{"compound": "Ag2CuSbSe4", "space_group": "I-42m", "method": "DFT (r2SCAN)", "density of states within about 0.2 eV of the Fermi energy [states/eV per atom]": 0.175}
{"compound": "Ag3CuAl3", "space_group": "I4mm", "method": "HISS", "density of states within about 0.2 eV of the Fermi energy [states/eV per atom]": 0.208}
{"compound": "WCo2Al", "space_group": "P4/mmm", "system": "(110) surface, 7.6 Å film", "method": "DFT (r2SCAN)", "density of states within about 0.2 eV of the Fermi energy [states/eV per atom]": 0.851}
{"compound": "Pt2La2Ca", "space_group": "No. 127", "method": "MS-B86bl", "density of states within about 0.2 eV of the Fermi energy [states/eV per atom]": 0.790}
{"compound": "Mo8Ta3(100) surface", "space_group": "No. 12", "system": "slab thickness = 11.3 Å", "method": "r2SCAN+rVV10", "density of states within about 0.2 eV of the Fermi energy [states/eV per atom]": 0.738}
{"compound": "ErNi2Ge2", "space_group": "I4/mmm", "system": "(100) surface, 4.0 Å film", "method": "DFT (PBEsol)", "remark": "doubtful", "density of states within about 0.2 eV of the Fermi energy [states/eV per atom]": 1.891, "spin polarisation near the Fermi level [%]": -58.66}
{"compound": "Al3Cu2(11-20) surface", "space_group": "No. 164", "system": "slab thickness = 4.1 Å", "method": "hybrid DFT (HSE06)", "density of states within about 0.2 eV of the Fermi energy [states/eV per atom]": 0.266}
{"compound": "MnIr3", "space_group": "Pm-3m", "method": "r2SCAN+SOC", "density of states within about 0.2 eV of the Fermi energy [states/eV per atom]": 1.093, "maximum spin magnetic moment on a single atom [μB]": 3.302, "largest absolute orbital contribution to an atom's magnetic moment [μB]": 0.136}
{"compound": "NbHfCS(11-20) surface", "space_group": "No. 187", "system": "slab thickness = 8.3 Å", "method": "HISS", "density of states within about 0.2 eV of the Fermi energy [states/eV per atom]": 0.179}
{"compound": "Bi2Sn2Ca(001) surface", "space_group": "No. 63", "system": "slab thickness = 4.6 Å", "method": "SG4", "density of states within about 0.2 eV of the Fermi energy [states/eV per atom]": 0.446}
{"compound": "SrAu2Al2", "system": "(100) film, about 9 Å thick (on the ordered crystal's own axes)", "method": "HISS+SOC", "density of states within about 0.2 eV of the Fermi energy [states/eV per atom]": 0.454}
{"compound": "Al6Co5Ir(010) surface", "space_group": "No. 65", "system": "slab thickness = 12.1 Å", "method": "DFT (r2SCAN)", "density of states within about 0.2 eV of the Fermi energy [states/eV per atom]": 0.449}